DFT results

r2SCAN+U gives Sr2FeGeO6 (Fm-3m) an atomic volume of 11.3 Å³ per atom.

r2SCAN+rVV10 gives RbCaBrCl2 (P4mm) an atomic volume of 32.3 Å³ per atom.

r2SCAN+U predicts that RbCr2F7 (P2/m) has an atomic volume of 15.4 Å³ per atom.

r2SCAN meta-GGA predicts that Hf2Fe3Ge (P63/mmc) has an atomic volume of 14.6 Å³ per atom.

r2SCAN meta-GGA predicts that ScFe2GeC (Cmcm) has an atomic volume of 13.1 Å³ per atom.

r2SCAN meta-GGA predicts that Ti2Al3 (P4/m) has an atomic volume of 15.9 Å³ per atom.

r2SCAN meta-GGA gives YMgPdZn (F-43m) an atomic volume of 19.3 Å³ per atom.

r2SCAN meta-GGA predicts that Ca6InGa (I4/mmm) has an atomic volume of 34.6 Å³ per atom.

r2SCAN meta-GGA predicts that La2ScNi9 (R-3m) has an atomic volume of 14.4 Å³ per atom.

r2SCAN meta-GGA predicts that SrYAl (Cmcm) has an atomic volume of 35.6 Å³ per atom.

r2SCAN meta-GGA gives Rh7Ir3 (C2/m) an atomic volume of 13.8 Å³ per atom.

r2SCAN+rVV10 gives K8O3I2 (C2/m) an atomic volume of 33.7 Å³ per atom.